DFT results

| compound | system | functional | remark | result |
|---|---|---|---|---|
| the reaction NH3* + Cl* → NH2* + HCl* on Si-terminated CoSi2(111) | - | harmonic transition-state theory on RPBE//rev-vdW-DF2 | a lower minimum lies just before the saddle | log10 of the forward rate constant in s⁻¹ at 200 °C, per site at unit coverages 4.5; log10 of the forward rate constant in s⁻¹ at 300 °C, per site at unit coverages 6.0; log10 of the forward rate constant in s⁻¹ at 400 °C, per site at unit coverages 7.1 |
| amorphous AlF3 | reaction Al* + 3 F* + 2 SiH4(g) → Al vacancy + AlH2F(g) + 2 SiH3F(g) at a top Al atom (originally bonded to 5 F), 1.39 nm² cell | r2SCAN+rVV10 | this method missed its lab check on which materials etch; one site of one small amorphous model | overall reaction energy, normalized per atom removed 5.54 eV |
| rock salt AlN with Zn on 16.7% of the cation sites and Zr on 16.7% of the cation sites | stress-free, one quasi-random Al32Zn8Zr8N48 cell | PBEsol | the same calculation in r2SCAN+rVV10 missed its lab check | ΔE relative to wurtzite 188.3 meV per formula unit |
| RhCl3* ⟶ RhCl2* + Cl* at the Si-terminated (011) facet of RhSi (MnP structure type, lattice constants b < a < c) | - | harmonic transition-state theory on RPBE//rev-vdW-DF2 | the barrier may be too low, as DFT didn't follow the whole path; it probably has a faster way to split | log10(k_f/s⁻¹) at 200 °C 7.6; log10(k_f/s⁻¹) at 300 °C 8.5; log10(k_f/s⁻¹) at 400 °C 9.2; log10 of the reverse rate constant in s⁻¹ at 300 °C, per site at unit coverages 1.3; log10 of the reactive sticking coefficient at 300 °C 0.0 |